DFT results

When Sb$_{2}$SeS$_{2}$ (P2$_{1}$/m, No. 11) is calculated with r2SCAN+rVV10, the mass density is 4.51 g/cc and the cohesive energy is 3.17 eV/atom.
We ran DFT (PBEsol) on NiWTi$_{2}$ (Fm$\bar{3}$m, No. 225) and found that its K$_{0}$ is 191 GPa.